First-principles data

crystal & system & theory & remark & vacuum-level shift ΔE_vac from the unmodified surface, with the slab-interior potential as reference [eV] \\
\hline
dimer-reconstructed Ge(100)-(2×1) surface, each dimer atom capped by one H, after uptake of 1.6 HCl nm⁻² & 1.28 nm² surface cell & r2SCAN+rVV10 & a rebuilt layer, which a real surface needn't reach; this method missed its lab check on level shifts & 0.57 \\
Cl/AlN(10-10) with 8.6 Cl atoms nm⁻² adsorbed on the originally clean surface & 0.93 nm² surface cell & r2SCAN+rVV10 & a rebuilt layer, which a real surface needn't reach & 1.76 \\
tetragonal SrTiO3(001) (SrO termination), clean at the outset, after O→F exchange of 0.8 O per nm² with 2 F per O removed & 1.21 nm² surface cell & rev-vdW-DF2//r2SCAN+rVV10 & - & 0.59 \\
Si(100)-(2×1), with one Br on each dimer atom, after replacing 5.1 Br per nm² by F & 1.18 nm² cell & rev-vdW-DF2//r2SCAN+rVV10 & r2SCAN+rVV10 missed its lab check on level shifts & 0.52 \\